DFT results

Crystal; Space group; System; Method; Remark; Result
IBr3; #2; under an applied pressure of 1 GPa; r²SCAN+D3(BJ)-ATM; -; theoretical Eg^dir 1.176 eV
Ta2CN; #156; -; PET-OMat-S (machine-learned potential); -; lowest optical phonon frequency at Γ (imaginary shown as negative) 72.29 1/cm
CsKCaH4; #107; -; PET-OMAD-S+D3(BJ) (machine-learned potential); -; formation energy from the elements -0.41 eV/atom
Sr2SF2; #164; -; r2SCAN; without LO-TO splitting; top zone-centre optical mode 290 1/cm
Ag5AuCu2; #139; -; rev-vdW-DF2; -; density of states N(E) averaged over approximately EF ± 0.2 eV 0.276 states/eV per atom
YHfPtPd; #216; -; optB86b-vdW; -; volume per atom 19.4 Å3/atom
TaCu2Al; Cmmm; -; HSE06; -; theoretical energy gap 0.00 eV
CoSnCl5F; #1; under an applied pressure of 0.5 GPa; r2SCAN; without LO-TO splitting; top zone-centre optical mode 415 1/cm
MgYPd4; #216; -; HSE06; -; volume per atom 17.8 Å3/atom
SrCaTe2; #166; -; mBEEF; -; volume per atom 35.8 Å3/atom
Ga5As2Sb3; #166; using the In5As2Sb3 cell parameters; r2SCAN; "doubtful: this method may have relaxed the cell to another structure than the given one; without LO-TO splitting"; top zone-centre optical mode 195 1/cm
HfSi2GeO8; #35; -; PET-OMAD-S (machine-learned potential); -; "Hill-averaged shear modulus GH 142.9 GPa; Hill Young's modulus EH 359.2 GPa; Voigt-Reuss-Hill Poisson ratio ν_VRH 0.257; longitudinal wave velocity of the polycrystalline aggregate 8.234 km/s; aggregate shear-wave velocity VS 4.709 km/s; ΘD (elastic) 739.5 K"
BiSF; #186; -; optPBE-vdW; -; theoretical Eg^dir 1.986 eV
PdTeSe4; #12; -; rVV10; -; volume per atom 25.2 Å3/atom
K2PbBiSb; #46; -; rev-vdW-DF2; -; formation energy from the elements -0.21 eV/atom
Bi2AsPSe8; #1; -; rVV10; -; "aggregate shear-wave velocity VS 1.149 km/s; ΘD (elastic) 126.2 K"